First-principles data

crystal & system & functional & remark & lower of the two F vibrational frequencies perpendicular to the path (host atoms fixed) [cm^-1] & frequency ν of the stiffer of the two F vibrations perpendicular to the diffusion path, host held fixed [cm^-1] \\
\hline
the transition state for diffusion of F into the Al-terminated NiAl(100) surface & the most weakly bound atom of an adsorbed layer of 10.6 F atoms/nm² (7 per cell), with the others left on the surface, between its most stable site up to 2.15 Å deep and that 2.15 to 4.3 Å deep & rev-vdW-DF2 & run without spin, though it may be magnetic & 316 & 392 \\